{"compound": "orthorhombic Ba3SiS5", "space_group": "Pnma, No. 62", "system": "(201) surface plane", "method": "r²SCAN+rVV10", "surface energy [J/m2]": 0.61}
{"compound": "hexagonal TiVB4", "space_group": "P6/mmm, No. 191", "system": "(10-12) surface plane", "method": "DFT (r2SCAN)", "surface energy [J/m2]": 2.65}
{"compound": "tetragonal Ti2Nb3Mo4", "space_group": "I4/mmm, No. 139", "system": "(107) surface plane", "method": "DFT (r2SCAN)", "surface energy [J/m2]": 2.51}
{"compound": "In4SnS4", "space_group": "Pa-3", "system": "(100) surface", "method": "DFT (r2SCAN)", "surface energy [J/m2]": 0.57}
{"compound": "Y5S7", "space_group": "C2/m", "system": "(31-1) surface", "method": "r²SCAN+rVV10", "surface energy [J/m2]": 0.82}
{"compound": "tetragonal PbSnTe2", "space_group": "P4/mmm, No. 123", "system": "(210) surface plane", "method": "r²SCAN+rVV10", "surface energy [J/m2]": 0.38}
{"compound": "orthorhombic NbMoC", "space_group": "Fdd2, No. 43", "system": "(111) surface plane", "method": "DFT (r2SCAN)", "surface energy [J/m2]": 2.85}
{"compound": "HfCuSiAs", "space_group": "P4/nmm", "system": "(103) surface", "method": "r²SCAN+rVV10", "surface energy [J/m2]": 1.73}
{"compound": "orthorhombic MnV2O5", "space_group": "Cmcm, No. 63", "system": "(023) surface plane", "method": "r²SCAN+U", "surface energy [J/m2]": 0.77}
{"compound": "tetragonal CuCd2InS4", "space_group": "I-4, No. 82", "system": "(101) surface plane", "method": "r²SCAN+rVV10", "surface energy [J/m2]": 0.79}
{"compound": "rhombohedral MgAg6Zn6", "space_group": "R-3, No. 148", "system": "(21-31) surface plane", "method": "DFT (r2SCAN)", "surface energy [J/m2]": 0.88}
{"compound": "monoclinic HfZrCoAs", "space_group": "P21/m, No. 11", "system": "(20-1) surface plane", "method": "DFT (r2SCAN)", "surface energy [J/m2]": 1.70}
{"compound": "Mg7Hg4Zn4SnS16", "space_group": "I-4", "system": "(114) surface", "method": "DFT (r2SCAN)", "surface energy [J/m2]": 0.43}
{"compound": "Y2Cu2O5", "space_group": "Pna21", "system": "(110) surface", "method": "r²SCAN+U", "surface energy [J/m2]": 1.18}
{"compound": "cubic CdZn3S4", "space_group": "P-43m, No. 215", "system": "(331) surface plane", "method": "r²SCAN+rVV10", "remark": "may be polar", "surface energy [J/m2]": 0.82}
{"compound": "monoclinic Cu2InAlSe2S2", "space_group": "C2, No. 5", "system": "(001) surface plane", "method": "DFT (r2SCAN)", "surface energy [J/m2]": 0.61}